Ta_Pd substitutional defect in amorphous Pd80Si20, averaged over the different sites / PBEsol on r²SCAN geometries (remark: the same calculation in r2SCAN missed its lab check; a learned potential made the glass; some hops differ from the host atom's; sites were chosen for an easy hop of the host's atom) / relative activation energy for vacancy hopping vs Pd (barrier difference less binding) 0.44 eV